Simulation summary

[r²SCAN+rVV10] isolated slab with 6 metal-atom layers built from bulk P42/nmc ZrO2 in the (101) orientation, indexed on a 3.6 × 3.6 × 5.2 Å cell, bare, doped with 1 Ti for Zr per 45 Å² cell, dopants in the second cation layer (remark: not checked against measurements): ΔE_sol (host + rutile TiO2 → doped host + monoclinic ZrO2) = 0.185 eV per Ti, dopant-induced shift in the vacuum-level step ΔE_vac (dopant side minus far side) = 0.00 eV
[one-shot HSE06 on r²SCAN+rVV10 orbitals and geometries] a free-standing (100) film of 6 cation layers cut from polar orthorhombic (Pca21) HfO2, polar axis c, 1×2 cell, bare, doped with 1 Ti for Hf per 51 Å² cell, dopants in the middle layers (remark: not checked against measurements; the doped film is only metastable): ΔE_sol (host + rutile TiO2 → doped host + monoclinic HfO2) = 0.058 eV per Ti
[PBEsol on r²SCAN+rVV10 geometries] a free-standing (001) film of 6 cation layers cut from polar orthorhombic (Pca21) Hf0.5Zr0.5O2, polar axis c, Hf and Zr in alternate planes, 1×2 cell, with 2 × (OH⁻ added on the positive face and H⁺ added on the negative face), doped with 1 Ti for Hf per 53 Å² cell, dopants in the middle layers (remark: not checked against measurements): ΔE_sol (host + rutile TiO2 → doped host + monoclinic HfO2) = 0.195 eV per Ti